Calculations on P replacing S (P_S) (next to 2 Hg and 4 Mg) in ordered Mg₀.₇₅Hg₀.₂₅S [Cmmm] (1 in 16) with HSE (remark: doubtful: it includes the strain energy of another functional's geometry) yield a ΔE_sub of 2.65 eV.
Calculations on Pb substituting for Ca in CaAl2O4 [P21/m] (1 in 4) with r²SCAN+rVV10 yield a ΔE_sub of 5.15 eV.